Calculated properties

rVV10 predicts that an atomically thin sheet of V3Te2 [I4/mmm] (2-layer) has a DOS within ~0.2 eV of EF of 0.777 states/eV per atom. DFT (PBEsol) predicts that WMoSiGe3 [Amm2] has a DOS within ~0.4 eV of EF of 0.226 states/eV per atom. hybrid DFT (HSE06) gives a (110) slab of scandium monotelluride (ScTe) [P4/nmm] (film thickness 11.3 Å) (remark: doubtful: it includes the strain energy of another functional's geometry) an E_surf of 0.35 J/m^2. DFT (r2SCAN) gives a neutral Fe-on-V antisite in V3FeGaSe8 [R3m] (26-atom cell) (remark: doubtful: the cells may differ in a second way, such as a distortion that only some of them made, so their differences needn't come from the stated change) a largest atomic shift in the host crystal of 0.309 Å. PET-OMAD-S (machine-learned potential) predicts that Cs2SnBr4I2 [I4/mmm] has an average volume per atom of 37.8 Å^3/atom. DD-PBE0 gives F substituting for O in LiFeC2O6 [R-3] (site fraction 1/24) (remark: not the ground state) a computed widest DOS gap near the Fermi level EF of 1.863 eV, a computed energy gap between occupied and unoccupied states of 0.863 eV, a total magnetic moment per cell of 19 μ_B and a largest on-site spin moment of 4.196 μ_B. rVV10 gives ordered PtS0.6SeTe0.4 [P3m1] an E_form of -0.35 eV per atom. DFT (PBEsol) predicts that a (100) slab of ordered ScSe0.8S0.2 [I4/m] (film thickness 8.5 Å) has an E_vac − EF of 3.04 eV.